Computed values

At the r²SCAN + a Boltzmann size-effect model level, alpha-yttrium dicarbide ((100) top surface, current along [010], single crystal with fully diffuse surfaces) (remark: not checked against measurements; its bulk resistivity comes from a calculation that missed its lab check) shows a thin-film resistivity at 295 K (5 nm thick) of 34.5 μΩ cm, a thin-film resistivity at 295 K (10 nm thick) of 25.7 μΩ cm and a thin-film resistivity at 295 K (20 nm thick) of 21.3 μΩ cm.
According to r²SCAN+rVV10//rev-vdW-DF2, the reaction Co(acac)* → Co* + acac* on Co(0001) (acac: acetylacetonate) (remark: this method puts whole depositions too far uphill) has a reaction energy (each species adsorbed separately) of -0.03 eV.
According to LDA, the P21/c monoclinic phase of ZrO2 with Mg dopants at 3.12% of cation sites and charge-neutralizing O vacancies at 1.56% of sites (clamped to the polar phase's (111) plane at +2% biaxial strain, in its own lowest orientation, one quasi-random Zr31MgO63 cell) (remark: not checked against measurements) has a theoretical band gap (counting any defect levels) of 3.55 eV.
At the PBEsol on HSE06 geometries level, a Si_Sn center in rutile tin dioxide (charge +1, spin 1/2, about C2v symmetry, nucleus: O with 1 Si at 2.13 Å and 2 Sn at 2.24 Å, with the most spin) shows an isotropic ¹⁷O hyperfine coupling a of -19.0 MHz, an axial ¹⁷O hyperfine coupling b (A∥ = a + 2b) of -70.6 MHz, a quadrupole coupling eQVzz/h of ¹⁷O of -3.11 MHz and a net spin on the atom (in its Voronoi cell) of 0.492 electrons.
At the optB88-vdW//rev-vdW-DF2 level, the elementary step SiI3OH* → SiI2OH* + I* on Si-terminated MoSi2(10-11) (hexagonal phase) (remark: not checked against measurements; the surface itself rearranges) shows a reaction energy (each species adsorbed separately) of -1.39 eV.
According to PBEsol (partly with r²SCAN force constants) + T-matrix and Boltzmann transport, Fe on B's site in BN (F-43m) (charge +1, no free-carrier scattering, 1e20 defects/cm³) (remark: the same calculation in r2SCAN missed its lab check on dopants that give free carriers; from a small supercell, whose images affect the defect strongly) has a mean phonon-defect scattering rate from the mass change alone (3 THz) of 0.36 ns⁻¹, a mean phonon-defect scattering rate from the mass change alone (4 THz) of 1.4 ns⁻¹, a mean phonon-defect scattering rate from the mass change alone (6 THz) of 13 ns⁻¹, a mean phonon-defect scattering rate from the mass change alone (8 THz) of 130 ns⁻¹, a mean phonon-defect scattering rate from the mass change alone (12 THz) of 140 ns⁻¹ and a mean phonon-defect scattering rate from the mass change alone (16 THz) of 71 ns⁻¹.
At the PBEsol ΔSCF on r²SCAN+rVV10 geometries level, a Si atom (in SiH; bonded to H, and to 4 Mo of the surface) of reacted SiH2 (split into SiH (on Mo) and H (on Mo)) on clean Mo(110) surface (coverage 0.89 per nm²) (remark: its lab check passed, but had no case like this; other products may be lower) shows a core-level Si 2p3/2 binding energy (from the Fermi level, calibrated to one measured line) of 98.86 eV.
At the optB88-vdW//r²SCAN+rVV10 level, the reaction Mo(NtBu)2(NMe2)2 → Mo(NtBu)(NMe2)2* + NtBu* (Mo(NtBu)2(NMe2)2 = bis(tert-butylimido)bis(dimethylamido)molybdenum) at a full inhibitor layer of trimethoxy(propyl)silane (bound by Si(nPr)(OMe)3 → SiC5H13O2* + CH2O* + ½ H2; 2.0 per nm²), less one molecule per cell, on clean W(110) surface (1.48 nm² cell) (remark: not checked against measurements; a higher saddle may lie on the way; the reference layer relaxed to a lower form) shows a transition-state energy (relative to the separated reactants) of 0.20 eV, an activation barrier (from the adsorbed state) of 1.84 eV and a shift of the transition-state energy by the inhibitor (inhibited less uninhibited surface, each at its best site) of 4.69 eV.
According to r²SCAN ΔSCF, H_i-N_O in rutile germanium dioxide (charge 0, atom: O with 3 Ge at 1.89 to 1.94 Å, 2.0 Å from the defect) (remark: such values missed their lab check) has a core-level O 1s binding-energy shift (relative to the perfect crystal) of 0.05 eV, an initial-state part of the O 1s shift (relative to the perfect crystal) of 0.14 eV and a final-state (screening) part of the O 1s shift (relative to the perfect crystal) of -0.09 eV.
At the r²SCAN+rVV10//rev-vdW-DF2 level, solid C4H11ClGe (SMILES [CH3][Ge]([CH3])([CH3])[CH2]Cl) (molecular crystal, space group Pna21, 4 formula units per primitive cell, hypothetical packing copied from the Si analogue) (remark: the same calculation in rev-vdW-DF2 missed its lab check on differences between like compounds; melting and decomposition are ignored) shows a log10 of the vapor pressure in Pa (-100 °C) of -2.2, a log10 of the vapor pressure in Pa (-50 °C) of 1.6, a log10 of the vapor pressure in Pa (0 °C) of 4.0, a log10 of the vapor pressure in Pa (25 °C) of 4.9 and a sublimation temperature at a vapor pressure of 1 Torr of 232 K.
According to rev-vdW-DF2//r²SCAN+rVV10, an inhibitor layer of (dimethylamino)trimethylsilane (bound by SiMe3(NMe2) → SiC3H9* + C2H6N*, opening a bond of the surface) on a-SiO2 (F coverage: 4.1 nm⁻²) (1.45 nm² cell) (remark: r2SCAN+rVV10 missed its lab check on layers' densities and losses; one more molecule would fit; one patch of a glass that a learned potential made; sensitive to the site; the slab has a lower form; this layer may not form) has a reaction energy per added molecule (from 0 to 0.7 per nm²) of -2.08 eV and a reaction energy per added molecule (from 0.7 to 1.4 per nm²) of -0.58 eV.
At the PBE0-D3(BJ)/SMD//B3LYP-D4 level, the aqueous reaction Si(NH2)3(N(SiH3)2) + H2O → Si(OH)(NH2)3 + SiH3(NHSiH3) (undissociated molecules at 1 mol/L in pure water, no explicit solvent) (remark: checked against only a few measurements) shows a Gibbs energy of reaction at 25 °C of -35.9 kJ/mol.
At the r²SCAN+rVV10 level, the reaction O-H* + Hf(NMe2)4 → O-Hf(NMe2)3* + HNMe2 (Hf(NMe2)4 = tetrakis(dimethylamido)hafnium) at a full inhibitor layer of pivalic acid (bound by tBuCOOH + OH* → C5H9O2* + H2O; 3.3 per nm²), less one molecule per cell, on amorphous HfO2 surface with an OH density of 6.7 nm⁻² (1.19 nm² cell) (remark: one patch of a glass that a learned potential made) shows a reacting H-N distance at the transition state of 1.05 Å, a reacting Hf-O distance at the transition state of 3.07 Å, a reacting O-H distance at the transition state of 1.66 Å and a reacting Hf-N distance at the transition state of 2.26 Å.
At the PBEsol (partly with r²SCAN force constants) + T-matrix and Boltzmann transport level, a Mg_C center in 4H-silicon carbide (#186) (4H polytype, quasi-cubic (k) C site, charge +2, 2 unpaired electrons, Mg relaxed off the site, no free-carrier scattering, 1e20 defects/cm³, 300 K, relaxation-time approximation) (remark: the same calculation in r2SCAN missed its lab check on dopants that give free carriers; the defect's scattering is probably a little low; leaves out scattering by the defect's spin or reorientation; may not be converged in the phonon mesh; from a small supercell, whose images affect the defect strongly) shows a phonon frequency (below which 50% of the heat is carried) of 2.3 THz and a phonon mean free path (below which 50% of the heat is carried) of 960 nm.
According to LC-ωPBE-D3(BJ)/SMD//B3LYP-D4, the aqueous cleavage of the Ti-N bond of Ti(OH)3-NH2 (a cluster model of the oxidised surface of a nitride of Ti) by H3PO4 (3 further explicit waters, etchant at 1 mol/L, a path on which the metal first binds the new group) (remark: this method missed its lab check; includes the metal's uptake of water; the metal may hold too few waters) has a Gibbs energy of the reactant complex relative to the separated reactants (25 °C) of -21.8 kJ/mol, a Gibbs energy of the first transition state relative to the separated reactants (Ti-O forms, 25 °C) of -15.2 kJ/mol, a Gibbs energy of the first intermediate relative to the separated reactants (with the bond whole and a new group other than water on the metal, 25 °C) of -52.7 kJ/mol, a Gibbs energy of the second transition state relative to the separated reactants (Ti-O forms, 25 °C) of -17.0 kJ/mol, a Gibbs energy of the second intermediate relative to the separated reactants (with the bond whole and a new group other than water on the metal, 25 °C) of -46.3 kJ/mol and a Gibbs energy of the third transition state relative to the separated reactants (Ti-N breaks and H transfer, 25 °C) of -7.4 kJ/mol.
At the r²SCAN ΔSCF on r²SCAN+rVV10 geometries level, a surface Al atom (bonded to 6 Ni and 2 Al, and to C of the adsorbate; 0.2 Å above the adsorbate-free surface's top heavy atom) beside intact adsorbed CF3 on bare (110) face of NiAl (coverage 1.08 per nm²) (remark: its lab check passed, but had no case like this; its calibration, in a metal, may not carry over; at best metastable, as a reacted form is lower) shows a core-level Al 2p3/2 binding energy (from the Fermi level, calibrated to one measured line) of 72.25 eV.
At the rev-vdW-DF2 level, one Cs atom on free-standing monolayer 1H-NbS2 with one S vacancy in the upper face (where it lands from above) (remark: the same calculation in r2SCAN+rVV10 missed its lab check) shows a height above the sheet's mid-plane of 3.22 Å.
According to ωB97M-V/C-PCM//B3LYP-D4, Ge–N bond scission by H3PO4(aq) in the Ge(OH)3-NHGe(OH)3 cluster model of an oxidized Ge nitride surface (3 further explicit waters, etchant at 1 mol/L, associative path) (remark: this method missed its lab check; the change with temperature is unreliable) has a log10 of the Eyring rate per bond in s⁻¹ (80 °C, 1 mol/L of etchant) of 6.6 and a log10 of the Eyring rate per bond in s⁻¹ (160 °C, 1 mol/L of etchant) of 5.5.
According to r2SCAN, tetragonal (P42/nmc) Hf0.5Zr0.5O2 co-doped with 3.12 at.% La and 3.12 at.% Ta (cation basis) (stress-free, one quasi-random Hf15Zr15LaTaO64 cell) (remark: the same calculation in r2SCAN+rVV10 missed its lab check; the tetragonal cell has distorted in this method) has an energy relative to the polar Pca21 phase of 45.4 meV per formula unit.
At the ωB97X-D3(BJ) level, gaseous Nb(SH)4 (name: tetrakis(sulfanyl)niobium) shows a zero-point energy of 1.001 eV.
At the r²SCAN-D4//ωB97X-D3(BJ) level, dissociative electron attachment to gas-phase Ni(O2CH)2 producing Ni(O2CH)⁻ and O2CH (remark: not checked against measurements; a ground state's spin is unsure) shows a thermochemical threshold energy at 0 K of 3.15 eV.
At the r2SCAN level, an O atom (bonded to 3 Ga; 1.94 Å from the defect) at interstitial H (charge -1; as a hydroxyl; nearest metals Ga at 2.3 Å, Zn at 2.5 Å, Ga at 2.8 Å, Zn at 2.8 Å and Ga at 2.9 Å) in amorphous In-Ga-Zn-O (In:Ga:Zn = 1:3:2) (remark: not checked against measurements; a learned potential made the glass; metals trap two of the electrons, and in HSE06 such forms are almost never as stable as charge +1; without the cell's charged background, about 0.2 eV higher per unit of positive charge; with the core hole its sign may differ) shows an initial-state O 1s binding-energy shift (relative to its element's mean in the defect-free film) of 0.51 eV and an initial-state O 1s binding-energy shift (relative to the same atom without the defect) of 0.15 eV.
According to r²SCAN with a full core hole, a random O atom in melt-quenched amorphous InGaZnO4 (quench rate 270 K/ps) (defect-free) (remark: such values missed their lab check; a learned potential made the glass) has an onset of the O K-edge absorption (where the cross-section reaches 0.25 Mb, with 1 eV broadening, calibrated to ZnO's measured peak, mean over the 5 sites where it's bonded to 1 In, 1 Ga and 1 Zn) of 532.01 eV, an onset of the O K-edge absorption (where the cross-section reaches 0.25 Mb, with 1 eV broadening, calibrated to ZnO's measured peak, mean over the 3 sites where it's bonded to 1 In, 1 Ga and 2 Zn) of 532.27 eV, an onset of the O K-edge absorption (where the cross-section reaches 0.25 Mb, with 1 eV broadening, calibrated to ZnO's measured peak, mean over the 3 sites where it's bonded to 1 In and 2 Zn) of 531.38 eV, an onset of the O K-edge absorption (where the cross-section reaches 0.25 Mb, with 1 eV broadening, calibrated to ZnO's measured peak, mean over the 3 sites where it's bonded to 1 In and 3 Zn) of 531.99 eV, a centroid of the O K-edge absorption (over 528 to 548 eV, with 1 eV broadening, calibrated to ZnO's measured peak, mean over 32 sites) of 538.47 eV and a centroid of the O K-edge absorption (over 528 to 548 eV, with 1 eV broadening, calibrated to ZnO's measured peak, lowest of 32 sites) of 537.90 eV.
According to HSE06 + Boltzmann transport with a constant mean free path, As1 La1 N1 Ni2 (#63) (r2SCAN structure, axes a < c < b) (remark: not checked against measurements) has a transverse orbital magnetoresistance Δρ/ρ (averaged over three axes, with field times mean free path at 100 T nm) of 1.2 %, a transverse orbital magnetoresistance Δρ/ρ (averaged over three axes, with field times mean free path at 1000 T nm) of 30 %, a longitudinal orbital magnetoresistance Δρ/ρ (averaged over three axes, with field times mean free path at 100 T nm) of 0.34 % and a longitudinal orbital magnetoresistance Δρ/ρ (averaged over three axes, with field times mean free path at 1000 T nm) of 7.9 %.